Simulation summary

Ti4NiPt [P4/mmm, #123], (1,1) superlattice | PET-OMat-S (machine-learned potential) | B_0: 144 GPa
ordered Sr0.5Ca0.5O [R-3m, #166], (1,1) superlattice | PBEsol | B_0: 103 GPa
MgZrCo2Ni2 [Imm2, #44], (1,1) superlattice | EAM (force field) | B_0: 151 GPa
WCo4Pt [F-43m, #216] | EAM (force field) | B_0: 234 GPa
Ag2AlFeS4 [I-4] | SevenNet-l3i5 (machine-learned potential) | B_0: 55 GPa
Sc3Ru2Co [Cmmm] | PET-OMat-S (machine-learned potential) | B_0: 126 GPa
V3Cr3Au2 [R32, #155], (1,1) superlattice | SevenNet-0 (machine-learned potential) | B_0: 183 GPa
LaScZr2P4 [P2/m, #10], (1,1) superlattice | PET-OMat-S (machine-learned potential) | B_0: 102 GPa
In2NbVO8 [C2/m, #12], (2,2) superlattice | PET-OMAD-S (machine-learned potential) | B_0: 73 GPa
HfMn2Co2Zn [P-4m2, #115], (2,2) superlattice | SevenNet-l3i5 (machine-learned potential) | B_0: 136 GPa
SrCuP [P-6m2, #187] | PET-OMat-S (machine-learned potential) | B_0: 63 GPa
Ba3PtAu8 [R-3m, #166] | PET-OMat-S (machine-learned potential) | B_0: 73 GPa
Al2SbAs [P-6m2], 3 + 3 superlattice | r2SCAN | B_0: 76 GPa
Ag4InGa [Amm2], 1 + 1 superlattice | MACE-MPA-0 (machine-learned potential) | B_0: 64 GPa
ordered Ni3Si0.5Ge0.5 [R-3m, #166], (2,2) superlattice | MACE-MPA-0 (machine-learned potential) | B_0: 196 GPa
ordered Sr0.5Ca0.5Ir [Pmc21, #26] | PET-OMAD-S (machine-learned potential) | B_0: 69 GPa